LiNbO2 (lithium niobite) (space group P63/mmc, hexagonal), +3% [1-100] uniaxial strain
functional: PET-OMAD-S (machine-learned potential)
elastic strain energy: 10.00 meV atom⁻¹
uniaxial tensile stress (negative in compression): 10.88 GPa